Simulation summary

the reaction Ti(C6H6)2(g) + 2 SiHCl3(g) + 4 H2(g) → TiSi2(s) + 4/3 C6H6(g) + 2 C2H4(g) + 6 HCl(g) was studied in optB88-vdW//rev-vdW-DF2 (remark: this method missed its lab check, putting depositions too far uphill), where its electronic contribution to the reaction energy equals 3.79 eV, its Gibbs reaction energy at 200 °C, all gases at 1 bar each equals 2.17 eV, its Gibbs reaction energy at 300 °C, all gases at 1 bar each equals 1.78 eV and its Gibbs reaction energy at 400 °C, all gases at 1 bar each equals 1.40 eV.